Calculated properties

Task: estimate the MS1 result for Pb_Sn in tetragonal Li₂HgSnTe₄ (I4̄2m) (1 out of 4) (remark: doubtful: it includes the strain energy of another functional's geometry).
Answer: energy of substitution 0.5 eV

Task: estimate the LAK result for N substituting for C in Sn2Ge3C (P3m1) (1 in 4).
Answer: density of electronic states g(E) within roughly 0.4 eV on either side of the Fermi level 0.144 states/eV per atom

Task: estimate the MS1 result for the (010) surface of Ag2TeS2Se (Cmc21) (12.6 Å film).
Answer: calculated direct gap Eg,dir 1.601 eV

Q: What does r2SCAN give for a film with its surfaces parallel to the (110) planes of ZrTaRu (approximately 11 Å thick)?
A: The density of electronic states g(E) within roughly 0.2 eV on either side of the Fermi level is 0.783 states/eV per atom.